Calculated properties

## Rh$_{3}$GdC in Pm$\bar{3}$m, no. 221
r2SCAN meta-GGA results
average vibrational frequency of the gadolinium atoms: 115 1/cm
average vibrational frequency of the rhodium atoms: 134 1/cm
average vibrational frequency of the carbon atoms: 445 1/cm

## MnNi$_{2}$GeO$_{6}$ in R3, no. 146, at a temperature of 600 K
r²SCAN+U results
a-axis phonon thermal conductivity κ$_{ph}$: 7.5 W/m-K
κ$_{L}$ along b: 7.5 W/m-K
κ$_{lat}$ (c axis): 7.5 W/m-K

## TiF$_{4}$ (titanium tetrafluoride) in C2/c, no. 15
r²SCAN+rVV10 results
average vibrational frequency of the titanium atoms: 352 1/cm
average vibrational frequency of the fluorine atoms: 319 1/cm

## ordered Cd$_{0.8}$Zn$_{0.2}$O in R3m, no. 160, at a temperature of 300 K
r2SCAN meta-GGA results
intragrain lattice thermal conductivity along a for a grain size of 100 nm: 6.0 W/m-K
single-grain lattice thermal conductivity κ$_{l}$ (b axis, 100 nm grain): 6.0 W/m-K
κ$_{L}$ along c in a single 100 nm grain: 3.3 W/m-K

## Ho$_{2}$Si$_{2}$O$_{7}$ in Pnma, no. 62
r2SCAN meta-GGA results
gravimetric heat capacity at constant volume (298 K): 0.378 J/(g K)

## AgCsTeS$_{3}$ in P2$_{1}$/c, no. 14, at a temperature of 300 K
r²SCAN+rVV10 results
a-axis phonon thermal conductivity κ$_{ph}$: 0.57 W/m-K
κ$_{L}$ along b: 0.63 W/m-K
κ$_{lat}$ (c axis): 0.70 W/m-K

## Ca$_{2}$SrTe$_{3}$ in Immm, no. 71
r²SCAN with spin–orbit coupling results
intrinsic σ/τ along the a axis at 900 K: 0.00021 ×10¹⁸ per Ω m s
intrinsic σ/τ along b at 900 K: 0.00021 ×10¹⁸ per Ω m s
relaxation-time-normalized electrical conductivity of the undoped crystal parallel to the c axis at 900 K: 0.00020 ×10¹⁸ per Ω m s

## CuTi2O5 in C2/c
r2SCAN meta-GGA results
nearest-neighbour bond length d(Ti–O): 1.79 Å
nearest-neighbour bond length d(Cu–O): 1.98 Å

## RuP2O7 in P-1, at 600 K
r2SCAN meta-GGA results
frequency below which phonons contribute 50% of κ$_{L}$ in 100 nm grains: 77 1/cm
frequency below which phonons contribute 90% of κ$_{L}$ in 100 nm grains: 254 1/cm

## VHfO$_{4}$ in C2/m, no. 12, at a temperature of 600 K
r²SCAN+U results
median phonon mean free path for heat conduction: 21 nm
median speed of heat-carrying phonons: 2.8 km s⁻¹
median phonon scattering time for heat-carrying modes: 5.8 ps

## TlPO$_{3}$ (thallium metaphosphate) in P2$_{1}$/c, no. 14
r2SCAN meta-GGA results
average on-site IFC (Tl): 28 N/m
average on-site IFC (P): 990 N/m
average on-site IFC (O): 358 N/m

## PtSnSe in Pca21, electrons
HSE06 with spin–orbit coupling results
maximum S²σ/τ at 300 K: 8.5 ×10¹⁰ W/(m K² s)
maximum S²σ/τ at 600 K: 27 ×10¹⁰ W/(m K² s)
maximum S²σ/τ at 900 K: 53 ×10¹⁰ W/(m K² s)